Computed values

We ran PET-MAD-S 1.6 (machine-learned potential) on half-Heusler MgCuSb [F-43m] (-0.75% isotropic strain within the (001) plane) (remark: without LO-TO splitting) and found that its ω_max(Γ) is 219 cm-1.
When WMoTe4 [Pmma] is calculated with rVV10 (remark: without LO-TO splitting), the ω_max(Γ) is 265 cm-1.